Computed values

* amorphous In-Ga-Zn oxide (In:Ga:Zn = 1:3:2), O atom (bonded to 2 Ga and 1 Zn; 2.84 Å from the defect) at interstitial H (charge +1; as a hydroxyl; nearest metals Zn at 2.2 Å, Zn at 2.4 Å, Ga at 2.4 Å, Zn at 2.5 Å and Zn at 2.5 Å): LAK on r²SCAN geometries (remark: such values missed their lab check; a learned potential made the glass) oxygen-17 quadrupolar coupling C_Q 4.18 MHz
* InGaZnO4 with an amorphous structure, O atom (bonded to 1 In, 1 Ga and 1 Zn at 1.84 to 2.01 Å), defect-free quenched configuration #4: LAK on r²SCAN geometries (remark: such values missed their lab check; a learned potential made the glass) oxygen-17 quadrupolar coupling C_Q 4.59 MHz
* amorphous In-Zn mixed oxide with a molar In-to-Zn ratio of 1:3, O atom (bonded to 4 Zn; 3.73 Å from the defect) at interstitial H (charge -1; as a hydroxyl; nearest metals Zn at 2.3 Å, Zn at 2.5 Å, Zn at 2.6 Å, In at 2.7 Å and Zn at 3.0 Å): DFT-r2SCAN (remark: such values missed their lab check; a learned potential made the glass; it may ionize in a larger cell; metals trap two of the electrons, and in HSE06 such forms are almost never as stable as charge +1) oxygen-17 quadrupolar coupling C_Q -1.71 MHz, EFG asymmetry parameter η 0.89
* amorphous In-Ga oxide (In:Ga = 1:5), O atom (bonded to 3 Ga at 1.81 to 2.07 Å), defect-free, quenched sample 1: LAK on r²SCAN geometries (remark: such values missed their lab check; a learned potential made the glass) oxygen-17 quadrupolar coupling C_Q 5.89 MHz
* amorphous InGaZnO_x (In/Ga/Zn molar ratio 1/1/2), O atom (bonded to 4 Zn; 2.58 Å from the defect) at an O vacancy holding two H (charge 0; as two H on metals; the missing O was bonded to 2 In and 2 Zn; nearest metals Zn at 2.1 Å, Zn at 2.2 Å, In at 2.2 Å, In at 2.5 Å and Zn at 3.5 Å): LAK on r²SCAN geometries (remark: such values missed their lab check; a learned potential made the glass) oxygen-17 quadrupolar coupling C_Q -2.58 MHz
* amorphous InGaZnO_x (In/Ga/Zn molar ratio 1/1/4), O atom (bonded to 2 In and 2 Zn; 3.75 Å from the defect) at interstitial H (charge -1; as a hydroxyl; nearest metals Zn at 2.5 Å, In at 2.5 Å, Zn at 2.6 Å, Zn at 2.6 Å and In at 2.7 Å): DFT-r2SCAN (remark: such values missed their lab check; a learned potential made the glass; it may ionize in a larger cell; metals trap two of the electrons, and in HSE06 such forms are almost never as stable as charge +1; includes a lasting rearrangement of the glass) oxygen-17 quadrupolar coupling C_Q 2.94 MHz, EFG asymmetry parameter η 0.43
* amorphous In-Zn mixed oxide with a molar In-to-Zn ratio of 1:2, O atom (bonded to 2 In and 2 Zn; 2.98 Å from the defect) at interstitial H (charge +1; as a hydroxyl; nearest metals Zn at 2.4 Å, Zn at 2.6 Å, Zn at 2.6 Å, In at 2.7 Å and In at 2.8 Å): DFT-r2SCAN (remark: such values missed their lab check; a learned potential made the glass) oxygen-17 quadrupolar coupling C_Q 3.48 MHz, EFG asymmetry parameter η 0.71
* amorphous InGaZnO_x (In/Ga/Zn molar ratio 2/1/1), O atom (bonded to 2 In and 1 Ga; 2.73 Å from the defect) at interstitial H (charge -1; as H on metal; nearest metals Ga at 1.6 Å, In at 2.1 Å, Ga at 2.9 Å, Ga at 3.3 Å and Ga at 3.7 Å): HSE06 on r²SCAN geometries (remark: such values missed their lab check; a learned potential made the glass; usually not the lowest form at this charge; includes a lasting rearrangement of the glass) oxygen-17 quadrupolar coupling C_Q 5.53 MHz
* amorphous In-Ga mixed oxide with a molar In-to-Ga ratio of 1:1, O atom (bonded to 3 In; 3.51 Å from the defect) at an O vacancy (charge 0; the missing O was bonded to 3 In; nearest metals In at 1.7 Å, In at 1.9 Å, In at 2.6 Å, Ga at 3.4 Å and Ga at 3.5 Å): HSE06 on r²SCAN geometries (remark: such values missed their lab check; a learned potential made the glass) oxygen-17 quadrupolar coupling C_Q 4.54 MHz
* amorphous In-Ga-Zn oxide (In:Ga:Zn = 3:1:2), O atom (bonded to 1 In, 1 Ga and 1 Zn; 2.85 Å from the defect) at interstitial H (charge +1; as a hydroxyl; nearest metals Zn at 2.2 Å, Ga at 2.5 Å, In at 2.6 Å, In at 2.9 Å and In at 2.9 Å): LAK on r²SCAN geometries (remark: such values missed their lab check; a learned potential made the glass) oxygen-17 quadrupolar coupling C_Q 4.45 MHz
* amorphous InGaZnO_x (In/Ga/Zn molar ratio 2/1/2), O atom (bonded to 2 Ga and 2 Zn; to 2 Ga and 1 Zn without the defect; 2.89 Å from the defect) at an O vacancy (charge 0; the missing O was bonded to 1 In and 2 Ga; nearest metals Ga at 1.2 Å, In at 1.9 Å, Ga at 2.1 Å, Ga at 3.3 Å and Zn at 3.4 Å): HSE06 on r²SCAN geometries (remark: such values missed their lab check; a learned potential made the glass; it may ionize in a larger cell) oxygen-17 quadrupolar coupling C_Q -3.41 MHz
* amorphous Ga-Zn oxide (Ga:Zn = 1:2), O atom (bonded to 1 Ga and 2 Zn at 1.80 to 1.96 Å), defect-free, quenched sample 2: DFT-r2SCAN (remark: such values missed their lab check; a learned potential made the glass) oxygen-17 quadrupolar coupling C_Q 5.68 MHz, EFG asymmetry parameter η 0.66
* amorphous InGaZnO_x (In/Ga/Zn molar ratio 1/3/6), O atom (bonded to 1 Ga and 2 Zn; to 1 Ga and 3 Zn without the defect; 1.42 Å from the defect) at an O vacancy (charge +2; the missing O was bonded to 1 Ga and 3 Zn; nearest metals Ga at 2.1 Å, Zn at 2.4 Å, Zn at 2.4 Å, Zn at 2.6 Å and Zn at 2.9 Å): HSE06 on r²SCAN geometries (remark: such values missed their lab check; a learned potential made the glass; includes a lasting rearrangement of the glass) oxygen-17 quadrupolar coupling C_Q 4.82 MHz
* amorphous In-Ga mixed oxide with a molar In-to-Ga ratio of 3:1, O atom (bonded to 1 In and 2 Ga; 3.13 Å from the defect) at an O vacancy (charge +2; the missing O was bonded to 2 In and 1 Ga; nearest metals In at 2.5 Å, In at 2.6 Å, Ga at 2.9 Å, Ga at 3.1 Å and In at 3.5 Å): LAK on r²SCAN geometries (remark: such values missed their lab check; a learned potential made the glass) oxygen-17 quadrupolar coupling C_Q 4.66 MHz
* amorphous In-Zn oxide (In:Zn = 1:5), O atom (bonded to 1 In and 2 Zn; 2.85 Å from the defect) at an O vacancy holding two H (charge +2; as one H on metal and a hydroxyl; the missing O was bonded to 3 In; nearest metals In at 2.1 Å, In at 2.2 Å, In at 2.9 Å, Zn at 3.5 Å and In at 3.6 Å): DFT-r2SCAN (remark: such values missed their lab check; a learned potential made the glass) oxygen-17 quadrupolar coupling C_Q 5.12 MHz, EFG asymmetry parameter η 0.23
* amorphous InGaZnO_x (In/Ga/Zn molar ratio 4/1/1), O atom (bonded to 3 In and 1 Ga at 2.11 to 2.19 Å), defect-free quenched configuration #3: DFT-r2SCAN (remark: such values missed their lab check; a learned potential made the glass) oxygen-17 quadrupolar coupling C_Q -2.35 MHz, EFG asymmetry parameter η 0.89